Simulation summary

formula	symmetry	system	theory	remark	density of states within about 0.4 eV of the Fermi level [states/eV per atom]
trigonal HfSnS2Te2	No. 164	-	r2SCAN	doubtful	0.181
LaRhSn2	C2/m	Sr substituting for La (14-fold site), 1 in 8	PBEsol	-	0.508